First-principles data

tetragonal intermetallic BaCa$_2$LaNi [P4/mmm] was studied in r2SCAN, where its g(E$_F$) equals 0.73 per eV per atom.